Simulation summary

With HSE, we obtain for alpha-B2O3 (P3121) a calculated Eg of 8.51 eV. Experimentally, it has a band gap of 9.0 eV (α, hexagonal).
Calculations on MgMnS2 (P-6m2) with r²SCAN+rVV10 yield a volume of 17.3 Å^3/atom.
With r²SCAN+U, we obtain for FeThI5Br (Cc) (remark: the magnetic order is undecided) a largest local moment of 3.66 μB, a saturation magnetization of 0.14 T and a FM stabilisation energy against the most favourable competing order of 0.0 meV per magnetic atom.
With r²SCAN, we obtain for Cs2NaScF6 (P4/mmm) a volume of 17.4 Å^3/atom.
With PBE0, we obtain for CsHfF5 (Cmm2) a ΔEf of -3.67 eV atom⁻¹.
Calculations on Ca2GaTaO6 (R-3) with HSE yield a net spin moment of 0.00 μB per atom.
With r²SCAN, we obtain for Ta2NiB2 (Immm) a volume of 11.0 Å^3/atom.
Calculations on calcite-type FeBO3 with r²SCAN yield a largest local moment of 3.94 μB, a saturation magnetization of 0.00 T and a FM stabilisation energy against the most favourable competing order of -165 meV per magnetic atom. Experiment gives it an ordered moment of 4.7 μB (for Fe, 77 K) and a saturation magnetisation of 0.0115 T (300 K, weak ferromagnetic moment).
Calculations on LiSr2IO6 (Fm-3m) with GGA-PBE yield a ΔEf of -1.80 eV atom⁻¹.
Calculations on LaRhIn2 (Cmcm) with GGA-PBEsol yield a ΔEf of -0.67 eV atom⁻¹.
With an optimally tuned hybrid (PBE-based, with a spin-orbit correction), we obtain for ScHf2TiN5 (Cm) a calculated optimally tuned hybrid-functional separation between the lowest direct gap and the fundamental gap of 0.19 eV.
With r²SCAN+U, we obtain for AgPdCrF6 (P2/m) a net spin moment of 0.00 μB per atom.